We ran HSE06 on triclinic ordered Hg0.125Zn0.875InPS [P1, No. 1] and found that its magnetization M is 0.00 μB per atom.
We ran r2SCAN+rVV10 on Mn2GeSe4 olivine and found that its theoretical density is 5.13 g/cc, its decomposition energy ΔE_d (compound minus competing phases) is 0 meV per atom and its E_coh is 3.77 eV/atom. As measured, Mn2GeSe4 (orthorhombic) has a density of 5.062 g/cm³ (X-ray density from lattice parameters).
We ran r2SCAN on tetragonal intermetallic YPd5Sn [P4/mmm, No. 123] and found that its theoretical density is 9.76 g/cc, its decomposition energy ΔE_d (compound minus competing phases) is 17 meV per atom, its E_coh is 4.70 eV/atom and its total DOS at the Fermi energy is 0.18 per eV per atom.
We ran r2SCAN+rVV10 on wurtzite TlAs and found that its elastic shear modulus is 21 GPa and its elastic modulus is 55 GPa.
We ran the study of a defect (r2SCAN, against HSE06's band edges) on Rh on Hf's site in Hf(CN2)2 [Pbcn] and found that its formation energy of the defect with the Fermi level at mid-gap, under growth conditions that favour it is 2.71 eV.
When Sn15VTe16 [Im-3m] is calculated with r2SCAN+rVV10 (remark: the magnetic order is undecided), the magnetization M is 0.09 μB per atom.
We ran r2SCAN+rVV10 on monoclinic scandium titanium oxide (Sc2Ti3O9) [C2/m, No. 12] and found that its magnetization M is 0.00 μB per atom.
We ran r2SCAN on orthorhombic intermetallic CaPdCu (0 0 1) [Imma, No. 74] and found that its surface energy per unit area is 1.05 J m⁻².
We ran r2SCAN+rVV10 on orthorhombic Y2GeAs (0 1 0) [Cmcm, No. 63] and found that its surface energy per unit area is 1.01 J m⁻².
When chalcopyrite MgSiP2 (1 1 0) (slab: large) is calculated with the study of adsorption in HSE06+D4 (starting from r2SCAN's structures), the adsorption energy E_ads of CO calculated using HSE06 with the D4 dispersion correction is -0.62 eV.
When β-FeBiO3 (1 0 0) is calculated with HSE06, as a correction to r2SCAN+U+rVV10 (remark: about 0.4 eV less on a face of like energy), the IP (HSE06) is 6.39 eV and the depth of the HSE06 conduction band edge below the vacuum level at the most stable surface is 3.45 eV.
When triclinic Pt3GeC32S16F48 [P-1, No. 2] is calculated with r2SCAN+D4, the theoretical density is 2.83 g/cc and the decomposition energy ΔE_d (compound minus competing phases) is 187 meV per atom.
We ran HSEsol on Ga2SnTe [I-42d] and found that its cell volume per atom is 29.1 A^3/atom.
We ran r2SCAN+U on the (0001) surface of MgNi4O8 [R-3m] and found that its surface energy per unit area is 1.10 J m⁻².
We ran the study of doping limits (r2SCAN, against HSE06's band edges) on monoclinic GeW2O8 [P2/c, No. 13] and found that its CBM energy minus n-type Fermi-level pinning energy is 0.06 eV and its E_F − E_V at the p-type doping limit is 2.13 eV.
When the (001) surface of MgScAlO4 [P2/m] is calculated with r2SCAN, the ionization potential is 6.92 eV.